| Formula | Space group | Case | Theory | Result |
|---|---|---|---|---|
| zinc-blende ZnO(110) slab | - | 9.8 Å film | GGA-PBE | mean NN distance 1.946 Å; slab thickness d between the centres of the outermost atoms 8.166 Å; minimum nearest-neighbour distance 1.872 Å |
| tetragonal TiAu2(110) slab | I4/mmm, #139 | 12.1 Å film | GGA-PBEsol | mean NN distance 2.752 Å; slab thickness d between the centres of the outermost atoms 9.652 Å; minimum nearest-neighbour distance 2.731 Å |
| Ti2N2ClBr | Pmm2 | sheet, 3 layers | PBE+D3(BJ) | mean NN distance 2.173 Å; out-of-plane distance between the outermost atoms 21.36 Å; average interlayer distance d 8.010 Å |
| rhombohedral ReRu(11-20) slab | R-3m, #166 | 8.1 Å film | GGA-PBEsol | mean NN distance 2.544 Å; slab thickness d between the centres of the outermost atoms 6.477 Å; minimum nearest-neighbour distance 2.500 Å |
| rhombohedral MgGeN2(11-20) slab | R-3m, #166 | 7.4 Å film | GGA-PBEsol | mean NN distance 2.000 Å; slab thickness d between the centres of the outermost atoms 6.024 Å; minimum nearest-neighbour distance 1.940 Å |
| rhombohedral CdGePAs(11-20) slab | R3m, #160 | 10.2 Å film | GGA-PBEsol | mean NN distance 2.412 Å; slab thickness d between the centres of the outermost atoms 9.321 Å; minimum nearest-neighbour distance 2.320 Å |
| t-ZrO2(101) slab | - | 8.8 Å film | GGA-PBEsol | mean NN distance 2.070 Å; slab thickness d between the centres of the outermost atoms 7.509 Å; minimum nearest-neighbour distance 2.037 Å |
| monoclinic Li2CoTiO4(010) slab | C2/m, #12 | 5.9 Å film | GGA-PBE | mean NN distance 1.903 Å; slab thickness d between the centres of the outermost atoms 4.571 Å; minimum nearest-neighbour distance 1.813 Å |
| orthorhombic Zn3SeTe2(100) slab | Imm2, #44 | 8.4 Å film | GGA-PBEsol | mean NN distance 2.470 Å; slab thickness d between the centres of the outermost atoms 6.840 Å; minimum nearest-neighbour distance 2.385 Å |
| monoclinic PtNiSiGe(100) slab | P21, #4 | 10.8 Å film | DFT-LDA | mean NN distance 2.322 Å; slab thickness d between the centres of the outermost atoms 9.896 Å; minimum nearest-neighbour distance 2.232 Å |
| monoclinic ordered In0.25Ga0.25Al0.5Sb(010) slab | Cm, #8 | 11.0 Å film | r2SCAN meta-GGA | mean NN distance 2.675 Å; slab thickness d between the centres of the outermost atoms 9.641 Å; minimum nearest-neighbour distance 2.622 Å |
| InGaAlAs3 | - | (10-10) film, about 7 Å thick (on the ordered crystal's own axes), with P for the outermost As | GGA-PBEsol | mean NN distance 2.395 Å; out-of-plane distance between the outermost atoms 5.184 Å; substituent–host nearest-neighbor distance in the film 2.270 Å |
| Ti2SiGe | Pmn21 | (100) surface, 3.7 Å film | r2SCAN meta-GGA | mean NN distance 2.524 Å; slab thickness d between the centres of the outermost atoms 2.368 Å; minimum nearest-neighbour distance 2.464 Å |
| HfTa3 | Cmmm | (010) surface, 7.1 Å film | GGA-PBEsol | mean NN distance 2.821 Å; slab thickness d between the centres of the outermost atoms 4.987 Å; minimum nearest-neighbour distance 2.754 Å |
| MgSnIBr5 | - | sheet | GGA-PBE | mean NN distance 2.695 Å; out-of-plane distance between the outermost atoms 3.314 Å; unit cell dimension a 6.841 Å; unit cell dimension b 6.929 Å; mean separation ⟨d⟩ between bromine and its 2 closest neighbors 2.685 Å; mean separation ⟨d⟩ between iodine and its 2 closest neighbors 2.903 Å |
| orthorhombic IrMoO5(010) slab | Amm2, #38 | 7.9 Å film | GGA-PBE | mean NN distance 1.874 Å; slab thickness d between the centres of the outermost atoms 7.522 Å; minimum nearest-neighbour distance 1.774 Å |
| ordered FeSe0.25S0.75 | - | sheet | GGA-PBE | mean NN distance 2.183 Å; out-of-plane distance between the outermost atoms 2.613 Å; unit cell dimension a 5.111 Å; mean separation ⟨d⟩ between sulfur and its 4 closest neighbors 2.166 Å; mean separation ⟨d⟩ between selenium and its 4 closest neighbors 2.312 Å |
| trigonal Ti2NCl(10-10) slab | P-3m1, #164 | 7.9 Å film | GGA-PBEsol | mean NN distance 2.136 Å; slab thickness d between the centres of the outermost atoms 10.07 Å; minimum nearest-neighbour distance 2.019 Å |
| cubic PtAg3(111) slab | Pm-3m, #221 | 6.9 Å film | GGA-PBEsol | mean NN distance 2.801 Å; slab thickness d between the centres of the outermost atoms 4.661 Å; minimum nearest-neighbour distance 2.763 Å |
| rhombohedral CdGeN2(11-20) slab | R3m, #160 | 8.4 Å film | GGA-PBE | mean NN distance 1.927 Å; slab thickness d between the centres of the outermost atoms 7.589 Å; minimum nearest-neighbour distance 1.761 Å |
| orthorhombic ordered Zr0.25Hf0.75O2(100) slab | Cmmm, #65 | 3.4 Å film | r2SCAN meta-GGA | mean NN distance 2.043 Å; slab thickness d between the centres of the outermost atoms 2.558 Å; minimum nearest-neighbour distance 2.029 Å |
| hexagonal WPb2(0001) slab | P6222, #180 | 7.6 Å film | GGA-PBE | mean NN distance 2.919 Å; slab thickness d between the centres of the outermost atoms 5.611 Å; minimum nearest-neighbour distance 2.736 Å |
| C16 Zr2Ni(101) slab | I4/mcm, #140 | 4.0 Å film | r2SCAN meta-GGA | mean NN distance 2.498 Å; slab thickness d between the centres of the outermost atoms 2.469 Å; minimum nearest-neighbour distance 2.420 Å |
| TiFeI6 | R3 | sheet, 2 layers | rVV10 | mean NN distance 2.788 Å; out-of-plane distance between the outermost atoms 9.827 Å; average interlayer distance d 6.590 Å |
| orthorhombic ZrNiSi2(100) slab | Pmn21, #31 | 5.8 Å film | GGA-PBEsol | mean NN distance 2.428 Å; slab thickness d between the centres of the outermost atoms 4.119 Å; minimum nearest-neighbour distance 2.280 Å |
| α-HfNBr | - | sheet, 2 layers | PBE+D3(BJ) | mean NN distance 2.327 Å; out-of-plane distance between the outermost atoms 14.52 Å; average interlayer distance d 8.636 Å |
| L12 CeAl3(111) slab | - | 19.9 Å film | r2SCAN meta-GGA | mean NN distance 2.964 Å; slab thickness d between the centres of the outermost atoms 17.59 Å; minimum nearest-neighbour distance 2.769 Å |
| rhombohedral Fe3Co2(0001) slab | R-3m, #166 | 4.1 Å film | GGA-PBE | mean NN distance 2.302 Å; slab thickness d between the centres of the outermost atoms 2.877 Å; minimum nearest-neighbour distance 2.262 Å |
| orthorhombic TiO2(001) slab | Pnma, #62 | 13.5 Å film | GGA-PBEsol | mean NN distance 1.836 Å; slab thickness d between the centres of the outermost atoms 12.28 Å; minimum nearest-neighbour distance 1.776 Å |
| Ga3As2Sb | Imm2 | (010) surface, 18.6 Å film | GGA-PBEsol | mean NN distance 2.482 Å; slab thickness d between the centres of the outermost atoms 16.96 Å; minimum nearest-neighbour distance 2.451 Å |
| wurtzite CuI(10-10) slab | - | 7.4 Å film | GGA-PBE | mean NN distance 2.559 Å; slab thickness d between the centres of the outermost atoms 5.249 Å; minimum nearest-neighbour distance 2.522 Å |
| orthorhombic FeCoB2(010) slab | Pmc21, #26 | 11.7 Å film | GGA-PBEsol | mean NN distance 1.925 Å; slab thickness d between the centres of the outermost atoms 10.65 Å; minimum nearest-neighbour distance 1.708 Å |